[r2SCAN+D3(BJ)] Al8Sb7As (Fmm2) (remark: doubtful: it includes the strain energy of another functional's geometry): energy of formation = -0.27 eV/atom
[DFT-PBEsol] Ta3Mo5 (Imm2): energy of formation = -0.15 eV/atom
[rev-vdW-DF2] ordered ZrSe1.25S0.75 (Pm) (remark: doubtful: it includes the strain energy of another functional's geometry): energy of formation = -1.48 eV/atom
[r2SCAN+rVV10] TiSn2PtSe8 (Cm): energy of formation = -0.63 eV/atom
[DFT (LDA)] CuCoSe2 (P-4m2) (remark: not the ground state; doubtful: it includes the strain energy of another functional's geometry): energy of formation = -0.02 eV/atom
[r2SCAN+rVV10] Ba3FeNb2O9 (P-3m1) (remark: doubtful: it includes the strain energy of another functional's geometry): energy of formation = -3.06 eV/atom
[DFT (LDA)] double perovskite Ba2ZnMoO6: energy of formation = -2.86 eV/atom
[DFT-PBEsol] Sr3Al (P4/mmm): energy of formation = -0.05 eV/atom
[DFT (LDA)] C18H10Cl2N2O4 (P2_1/c) (remark: doubtful: it includes the strain energy of another functional's geometry): energy of formation = -0.20 eV/atom
[MS2] AgSc4AlSe8 (P-42m): energy of formation = -1.22 eV/atom
[PET-OMat-S (machine-learned potential)] MoReS4 (P-3m1) (remark: doubtful: it includes the strain energy of another functional's geometry): energy of formation = -0.57 eV/atom
[DFT-r2SCAN] BaPbCo2O6 (P-6m2), spins ferromagnetic: energy of formation = -1.60 eV/atom
[PET-OMat-S (machine-learned potential)] SrPt2P2 (I4/mmm): energy of formation = -0.73 eV/atom
[PET-MAD-S 1.6 (machine-learned potential)] MgTiPd2 (Cmmm): energy of formation = -0.62 eV/atom
[DFT (LDA)] Sn8S3Se4Te (P4/mmm) (remark: doubtful: it includes the strain energy of another functional's geometry): energy of formation = -0.41 eV/atom
[AM05] BaScLiSSe2 (Cmcm) (remark: doubtful: it includes the strain energy of another functional's geometry): energy of formation = -1.89 eV/atom
[MS-PBEl] Sc4Ag2CuAl (R-3m) (remark: doubtful: it includes the strain energy of another functional's geometry): energy of formation = -0.36 eV/atom
[DFT (LDA)] Pb4Hf3O10 (I4/mmm) (remark: doubtful: it includes the strain energy of another functional's geometry): energy of formation = -2.72 eV/atom
[DFT-r2SCAN] La4Y4SnGe3C2 (Amm2): energy of formation = -0.89 eV/atom
[RPA@PBEsol] dicobalt silicide (Fm-3m) (remark: doubtful: it includes the strain energy of another functional's geometry): energy of formation = -0.01 eV/atom; vs experiment: Co2Si (Pnma): formation enthalpy = -27.6 kcal/mol, or -0.399 eV/atom (298 K, listed as formation energy)
[WC] Rh3Ni3Ag2Al8 (P4/mmm) (remark: doubtful: it includes the strain energy of another functional's geometry): energy of formation = -0.61 eV/atom
[SevenNet-0 (machine-learned potential)] CoCu8 (I4/mmm): energy of formation = 0.08 eV/atom
[DFT (LDA)] SnPtSe4 (C2/m): energy of formation = -0.40 eV/atom
[DFT-PBEsol] Sr2Pd2Ag (P4/mbm): energy of formation = -0.42 eV/atom